Crystal, System, Functional, Remark, Result
[Cu(H2O)4]⁺(aq) + C6H18N4(aq) ⇌ [Cu(C6H18N4)]⁺(aq) + 4 H2O, "ligand, in any protonation state: triethylenetetramine", ωB97M-V/C-PCM//B3LYP-D4 with no outer waters, the same calculation in ωB97M-V/SMD missed its lab check, log K for binding at 25 °C 26.5
"bare Si0.5Ge0.5(100), with buckled dimers (p(2×2))", "etch step SF6(g) → 2 F (each on 1 Si) + SF4 (on 1 Ge), where the SF4 is held only through its F, with no bond from its S to the surface (SF6 breaking its S-F bond), 1.22 nm² cell", transition-state theory on HSE06-D3(BJ)//r²SCAN+rVV10, not checked against measurements; one random arrangement of the alloy, "log₁₀[r(1 Torr, 25 °C)/s⁻¹] for reaction from the gas phase (r per free site) -5.0; log₁₀[r(1 Torr, 250 °C)/s⁻¹] for reaction from the gas phase (r per free site) -1.5; log₁₀[r(1 Torr, 600 °C)/s⁻¹] for reaction from the gas phase (r per free site) 0.6; log10 of the rate constant in s⁻¹ for reaction from the adsorbed state at 25 °C 1.2; log10 of the rate constant in s⁻¹ for reaction from the adsorbed state at 250 °C 6.3; log10 of the rate constant in s⁻¹ for reaction from the adsorbed state at 600 °C 9.0"